First-principles data

Compound	Symmetry	Case	Theory	Remark	Result
N-terminated rock-salt TaN(111) / MnP-type NiSi(010) junction	-	listed bottom to top, common cell with 10:3 surface unit cells, peak strain 1.7%, successive crystals' close-packed directions rotated 7°	r²SCAN	an idealized interface; a layer is distorted or partly rebuilt	interlayer spacing (between the lower TaN and the upper NiSi) 1.53 Å; minimum distance between Ta in the bottom TaN layer and Ni in the top NiSi layer 2.59 angstrom
OH adsorbed on GaN(10-10), with one NH2 on each top Ga and one H on each top N	-	coverage 1.01 per nm², intact	ωB97M-V//r2SCAN+rVV10	not checked against measurements; at best metastable, as a reacted form is lower in r2SCAN+rVV10	adsorption energy, negative when adsorption is favourable -0.46 eV
additional phosphorus atom in the amorphous Ti35Al15N50 matrix	-	largest interstitial voids as initial sites, relaxed, arithmetic mean over sites	r²SCAN	this method missed its lab check; a learned potential made the glass; other atoms move most in some hops; some hops don't start from their lowest state; single hops understate the barrier to diffusion	minimum single-hop barrier 1.55 eV; E_sol at the saddle point of the easiest hop, referenced to bulk P 1.49 eV
2H-AlN	-	defect pair of a zinc dopant on an aluminum site and a magnesium dopant on an aluminum site, charge -1, spin 1/2, about Cs symmetry, nucleus: Zn with 4 N at 1.97 to 2.11 Å, part of the defect, 2.11 Å from the atom with the most spin	r2SCAN on HSE06 geometries	-	eQV_zz/h (⁶⁷Zn) 38.4 MHz; atomic spin population (Voronoi partitioning) 0.059 electrons
otherwise H-saturated Si(111) surface	-	band of the rock of BH2 bonded to Si (one mode per cell) at the reacting site after the step BH3(g) → BH2* + H* (at two neighbouring top atoms (bare Si and bare Si)), cell covering 1.2 square nanometres	r2SCAN+rVV10	the product may have lower forms	harm. freq. 619 cm-1; harmonic wavenumber ν̃ of the deuterated analogue (D instead of H) 500 cm-1
hexagonal La2O3	-	carbon dopant on an oxygen site, net spin moment: 0 μB for charge +6, 1 μB for charge +5, metastable defect configuration for charge +5	HISS	it has rearranged away from the named sites; one charge is never the lowest (negative U); an unsure charge correction; one vibration describes it poorly; from an extrapolated curve; such barriers missed their lab check, and real ones can be far lower	classical thermal barrier for electron capture from the 1D configuration-coordinate model, starting charge state +6 0.41 eV
amorphous In-Ga-Zn oxide (In:Ga:Zn = 2:3:1)	-	O atom (bonded to 1 In, 2 Ga and 1 Zn at 1.89 to 2.18 Å), defect-free, quenched sample 7	r²SCAN	such values missed their lab check; a learned potential made the glass; the sign means little, as η is near 1	C_Q(¹⁷O) 2.10 MHz; η_Q 0.95
amorphous InGaZnO_x (In/Ga/Zn molar ratio 1/3/2)	-	O atom (bonded to 2 Ga and 1 Zn; 2.62 Å from the defect) at interstitial H (charge -1; as H on metal; nearest metals Ga at 1.8 Å, Zn at 1.8 Å, Zn at 2.8 Å, In at 2.9 Å and Ga at 3.1 Å)	HSE06 on r2SCAN geometries	such values missed their lab check; a learned potential made the glass; usually not the lowest form at this charge	C_Q(¹⁷O) 4.96 MHz
amorphous Ga-Zn-O with Ga:Zn = 5:1	-	Ga atom (bonded to 4 O; 2.85 Å from the defect) at an O vacancy holding one H (charge +1; as H on metal; the missing O was bonded to 3 Ga; nearest metals Ga at 1.8 Å, Ga at 2.1 Å, Ga at 2.9 Å, Ga at 3.1 Å and Ga at 3.7 Å)	r²SCAN	such values missed their lab check; a learned potential made the glass; includes a lasting rearrangement of the glass	NQCC C_Q for Ga-71 -28.8 MHz; η_Q 0.78
quartz-type GeO2	-	defect pair of a fluorine dopant on an oxygen site and an aluminum dopant on a germanium site, charge -1, spin 1/2, about C1 symmetry, nucleus: Al with 3 O at 1.72 to 1.74 Å and 1 F at 1.73 Å, part of the defect, 3.28 Å from the atom with the most spin	r2SCAN on HSE06 geometries	this charge is never the stable one	²⁷Al quadrupolar coupling constant 6.14 MHz; atomic spin population (Voronoi partitioning) 0.002 electrons
amorphous Ga-Zn-O with Ga:Zn = 1:5	-	Zn atom (neighbours O at 1.92, 1.96 and 1.99 Å; H at 1.61 Å; nearest metal Zn at 2.84 Å; 1.61 Å from the defect) at an O vacancy holding two H (charge 0; as two H on metals; the missing O was bonded to 4 Zn; nearest metals Zn at 1.6 Å, Zn at 2.1 Å, Zn at 2.1 Å, Zn at 2.7 Å and Zn at 3.5 Å)	LAK on r2SCAN geometries	such values missed their lab check; a learned potential made the glass; includes a lasting rearrangement of the glass	C_Q (e²qQ/h) of ⁶⁷Zn 14.9 MHz; η_Q 0.56
amorphous SiO2 with 4.1 OH per nm²	-	etch step (*O)2SiF2 + Cl2(g) → (*O)SiClF2 + *OCl (Cl2 breaking the Si-O back bond; once the site has reacted with 1 HF), at the Si that starts bonded to F at 1.57, F at 1.58, O at 1.60 and O at 1.61 Å, whose 1.60 Å bond breaks, 1.45 nm² cell	transition-state theory on RPBE//r2SCAN+rVV10	r2SCAN+rVV10 missed its lab check on barriers; a higher saddle may lie on the way; a lower path may exist; a spin crossing wasn't calculated; one patch of a glass that a learned potential made; one site of one small amorphous model; the surface is metastable, as it has a lower form	log10 of the elementary-step rate per free surface site in s⁻¹ from the gas at p = 1 Torr and T = 25 °C -58.9; log10 of the elementary-step rate per free surface site in s⁻¹ from the gas at p = 1 Torr and T = 250 °C -32.7; log10 of the elementary-step rate per free surface site in s⁻¹ from the gas at p = 1 Torr and T = 600 °C -18.5
cubic Ir	#225	(111) cleavage through a layer of interstitial N, N areal density 3.91 nm⁻², i.e. 1 per 4 in-plane primitive cells, uncharged cell, interlayer spacing 2.22 Å at the cut	r²SCAN	-	decohesion energy without relaxation at a separation of 0.25 Å beyond the equilibrium interplanar spacing 0.541 J/m²; decohesion energy without relaxation at a separation of 0.37 Å beyond the equilibrium interplanar spacing 0.979 J/m²; decohesion energy without relaxation at a separation of 0.45 Å beyond the equilibrium interplanar spacing 1.276 J/m²; decohesion energy without relaxation at a separation of 0.65 Å beyond the equilibrium interplanar spacing 1.952 J/m²; decohesion energy without relaxation at a separation of 0.9 Å beyond the equilibrium interplanar spacing 2.593 J/m²; decohesion energy without relaxation at a separation of 1.4 Å beyond the equilibrium interplanar spacing 3.304 J/m²
(001) surface of monoclinic HfO2, hydroxylated with 7.6 bridging OH per nm²	-	reaction O-H* + O-Mg(C5H5)* → (O)2Mg* + CpH (later ligand exchange; following O-H* + MgCp2 → O-Mg(C5H5)* + CpH; the grafted Mg is bonded to two O and one OH of the surface), calculated in a cell of 1.06 square nanometers	HSE06-D3(BJ)//r2SCAN+rVV10	r2SCAN+rVV10 missed its lab check on barriers; the path ends above the lowest product, and the step's own rise may be far lower	overall barrier for reaction and desorption, taken as the largest uphill energy difference from any earlier to any later state 2.55 eV
an O vacancy with added N near the interface of amorphous Al2O3 on amorphous InGa3Zn2O8	-	1.2 Å into the amorphous Al2O3 from interface 1	HISS	one site in one model; the passivant doesn't stay bonded at the defect; includes a wider rearrangement of the stack; an unsure charge correction; the same calculation in HSE06 missed its lab check	+5/+4 CTL referenced to the VBM of amorphous InGa3Zn2O8 1.57 eV; +4/+1 CTL referenced to the VBM of amorphous InGa3Zn2O8 2.00 eV
amorphous Ga-Zn-O with Ga:Zn = 1:1	-	Ga atom (with a share of the trapped electrons; neighbours O at 1.87, 1.88 and 1.98 Å; nearest metal Ga at 2.54 Å; 2.83 Å from the defect) at interstitial H (charge -1; as a hydroxyl; nearest metals Ga at 2.4 Å, Ga at 2.6 Å, Zn at 2.7 Å, Ga at 2.8 Å and Ga at 2.8 Å)	r²SCAN	such values missed their lab check; a learned potential made the glass; metals trap two of the electrons	NQCC C_Q for Ga-71 22.0 MHz; η_Q 0.70